DFT results

RPBE at r2SCAN's lattice gives the P$_{Te}$-Ag$_{Cd}$ associate in zincblende CdTe (C3v-symmetric defect, net charge -1) a P-Ag bond distance at the defect in the 64-site cell with one k-point of 2.491 Å.